Simulation summary

formula & space group & system & functional & remark & ΔH$_f$ [eV per atom] \\
\hline
Cd$_4$S$_3$Se & Pc & - & PBEsol+D3(BJ) & doubtful: it includes the strain energy of another functional's geometry & -0.62 \\
Al$_3$Ti$_5$ & I4/mcm & - & DFT-r2SCAN & - & -0.34 \\
AlGaMn & P4$_2$/mmc & - & LAK & doubtful: it includes the strain energy of another functional's geometry & -0.04 \\
Zn$_2$CdMgS$_4$ & I-42m & - & DFT-r2SCAN & - & -1.09 \\
W$_3$Ta$_5$ & Im-3m & - & DFT-r2SCAN & - & -0.06 \\
Ni$_3$Pt$_5$ & Cmmm & ferromagnetic configuration & BLYP & doubtful: it includes the strain energy of another functional's geometry & 0.03 \\
Sn$_2$S & P6$_3$/mmc & - & DFT-r2SCAN & - & -0.04 \\
Ni$_3$MoGe$_2$Si$_2$ & Amm2 & - & MS2 & doubtful: it includes the strain energy of another functional's geometry & -0.14 \\
Hf2V2SiGe & Cmcm & - & MS1 & doubtful: it includes the strain energy of another functional's geometry & -0.68 \\
ZrCu4Mg & F-43m & - & DFT-PBEsol & - & -0.16 \\
Ga$_2$Co$_4$MnV & R3m & R3m ordering, 25% unlike pairs & DFT-r2SCAN & - & -0.25 \\
Si$_2$ZrGeO$_8$ & I-42m & - & MACE-MPA-0 (machine-learned potential) & - & -2.42 \\